Na₅V₇O₁₄ (space group P1) / r2SCAN+U / depth of the opposite-spin VBM below the overall VBM: 2.46 eV / energy separation between the spin-up and spin-down conduction band minima: 0.80 eV
VP₂O₇ (space group P-1) / r2SCAN+U / depth of the opposite-spin VBM below the overall VBM: 1.23 eV / energy separation between the spin-up and spin-down conduction band minima: 0.83 eV
Eu₂O₂(CO₃) (space group Cmcm) / r2SCAN meta-GGA / depth of the opposite-spin VBM below the overall VBM: 0.78 eV / energy separation between the spin-up and spin-down conduction band minima: 3.92 eV
K(O₂)₄ (space group P1) / r2SCAN meta-GGA / depth of the opposite-spin VBM below the overall VBM: 1.10 eV / energy separation between the spin-up and spin-down conduction band minima: 0.17 eV
BaYb2O4 (space group Pnma) / r2SCAN meta-GGA / depth of the opposite-spin VBM below the overall VBM: 0.51 eV / energy separation between the spin-up and spin-down conduction band minima: 2.50 eV
Na₄LaNp₃Se₈ (space group R-3m) / r2SCAN+rVV10 / depth of the opposite-spin VBM below the overall VBM: 1.66 eV / energy separation between the spin-up and spin-down conduction band minima: 0.44 eV
CuHgPuO₅ (space group C2/c) / r2SCAN+U / depth of the opposite-spin VBM below the overall VBM: 0.68 eV / energy separation between the spin-up and spin-down conduction band minima: 0.93 eV
cobalt arsenate (Co₃(AsO₄)₂) (space group I-4) / r2SCAN+U / depth of the opposite-spin VBM below the overall VBM: 0.00 eV / energy separation between the spin-up and spin-down conduction band minima: 0.04 eV